Calculated properties

In2GaAl3N6 (P3m1) by DFT (PBEsol) => calculated smallest direct gap 1.000 eV
TiO2 (P4_2/nmc) by GW (G0W0@LDA) => calculated smallest direct gap 3.932 eV [expt.: TiO2 (anatase, I41/amd): smallest direct gap = 3.5 eV]
4H-SiC, (0001) biaxial strain, ε = -3% by GW (G0W0@PBEsol) => calculated smallest direct gap 4.145 eV [expt.: unstrained SiC (3C, F-43m): smallest direct gap = 6.0 eV (298 K)]
Ag2H2OSe (Pm), applied [010]–[100] shear of +4.5% by DFT (PBE) (remark: doubtful: the gap is so narrow that the bands may be crossed or inverted) => calculated smallest direct gap 0.187 eV
GeZnSSe (P-6m2) by GLLB-SC => calculated smallest direct gap 1.276 eV
ordered Hf0.25Zr0.5Ti0.25O2 (C222), (001) biaxial strain, ε = -2% by mBJ => calculated smallest direct gap 3.960 eV
PbCl2 (P-3m1) by GW (G0W0@PBE) => calculated smallest direct gap 4.596 eV [expt.: PbCl2 (orthorhombic, Pnma): band gap = 4.86 eV (5 K, from n=1 and n=2 excitons, assumed hydrogenic, exciton series)]
TaBiSn2O6 (Pmm2) by rVV10 => calculated smallest direct gap 1.648 eV
rutile ZnF2 by PBE0@PBE => calculated smallest direct gap 6.879 eV [expt.: band gap = 7.0 eV]
ordered MgI1.25Br0.75, two-dimensional structure, under an in-plane biaxial strain of +1.5% by HSE06@PBE => calculated smallest direct gap 4.724 eV
ordered AlP0.2As0.4Sb0.4 (Cm) by DFT-LDA => calculated smallest direct gap 0.864 eV
Mo2S2SeTe (P3m1) by r2SCAN+D3(BJ) => calculated smallest direct gap 1.224 eV